r2SCAN meta-GGA predicts that the ScNbFeAl3(01-15) surface (R-3m) has a surface energy of 1.9 J/m².

r2SCAN meta-GGA gives ZnBe3Te4 (I-42m) a density of 5.21 g/cm³, an energy above competing phases of 10 meV/atom and a cohesive energy of 3.22 eV/atom.

r²SCAN+rVV10 gives In3BiTe (P2_1/m) a bulk modulus of 23 GPa.

r2SCAN meta-GGA predicts that As2O3 (Pccn) has a density of 4.05 g/cm³, an energy above competing phases of 56 meV/atom and a cohesive energy of 4.06 eV/atom. Experiment gives As2O3 (cubic, Fd-3m) a density of 3.86 g/cm³. Experiment gives As2O3 (arsenolite, Fd-3m) a cohesive energy of 4.1007 eV per atom (0 K).

r2SCAN meta-GGA predicts that Sc2CoIn8 (P4/mmm) has a shear modulus of 34 GPa and a Young's modulus of 88 GPa.

r2SCAN meta-GGA predicts that GdGe39PSe8S31 (P1) (remark: the magnetic order is undecided) has a largest atomic moment of 6.98 μB, a magnetisation of 0.04 T and a lead of parallel spins over the best other order of 0.0 meV per magnetic atom.

r2SCAN meta-GGA predicts that Sc4CoIr (F-43m) has a volume of 19 Å³ per atom.

r2SCAN meta-GGA gives the Mg4Si7O18(010) surface (Cccm) (remark: perhaps lowered by a distortion) a surface energy of 1.3 J/m².